Simulation summary

Calculations on ordered Ga0.5Al0.5P in P-4m2 with DFT-r2SCAN yield a 4s orbital population per Ga atom (occupied states) of 1.0, an occupied Ga 4s band centre relative to the VBM of -6.97 eV, a 4p orbital population per Ga atom (occupied states) of 1.9, a 3p orbital population per Al atom (occupied states) of 1.7, a 3p orbital population per P atom (occupied states) of 3.9 and an occupied P 3p band centre relative to the VBM of -2.72 eV.
Calculations on CaGa2Zn3 in Immm with DFT-r2SCAN yield a width of the energy range where the principal components of Re ε differ in sign of 0.00 eV and an average interband ε₂ between 800 and 2500 nm of 41.
Calculations on C11H14Ag2I3NS2 in P-1 with r²SCAN+rVV10 yield a m*_DOS (electrons) of 7.9 mₑ, an effective density of states in the conduction band at 300 K of 5.6e+20 per cm³, an energy separation between the two lowest conduction bands of 0.01 eV, a hole effective mass of 3.9 mₑ, a density-of-states mass m_d* for holes of 6.2 mₑ and a valence band effective density of states N_v at 300 K of 3.8e+20 per cm³.
With r²SCAN+U, we obtain for CrLiO14P4V in P1 a μ_Cr of 2.42 μB and a μ_V of 0.82 μB.
Calculations on Ga9Mg3Zn2 in Immm with DFT-r2SCAN yield a zz component of the Zn electric-field-gradient tensor in its principal axis system of 1.21 ×10²¹ V/m², an asymmetry parameter η of the Zn EFG tensor of 0.84, a magnitude of the Zn quadrupole coupling constant of 3.58 MHz and a highest ν_NQR(Zn) of 0.971 MHz.
Calculations on C6H15NO2 in P-1 with r²SCAN+rVV10 yield a ⟨V_Bader⟩(C) of 8.6 Å^3, a ⟨V_Bader⟩(H) of 6.0 Å^3, a ⟨V_Bader⟩(O) of 16.9 Å^3 and a ⟨V_Bader⟩(N) of 13.4 Å^3.
With r²SCAN+U+rVV10 shifted to the HSE06 gap, we obtain for Cl2F2MnTl2 in I4/mmm a refractive index in the long-wavelength limit of 2.00, an ion-clamped dielectric constant of 4.01, a refractive index n (λ = 589 nm) of 2.06, a long-wavelength birefringence of 0.050, a birefringence at a wavelength of 589 nm of 0.061 and an Abbe value of 23.
With DFT-r2SCAN, we obtain for As2CaLi4 in R-3m a ⟨V_Bader⟩(Li) of 3.8 Å^3, a ⟨V_Bader⟩(Ca) of 14.8 Å^3 and a ⟨V_Bader⟩(As) of 47.8 Å^3.